## TiO2 cluster model Ti(OH)2F-OTi(OH)3 in the intermediate state of its Ti–O bond-breaking reaction with HF in water, 3 further explicit waters, etchant at 1 mol/L, a path on which the metal first binds the new group; at this point: with the bond whole and a new group other than water on the metal
B3LYP-D4/C-PCM results
titanium–oxygen separation along the bond to the leaving group: 1.754 angstrom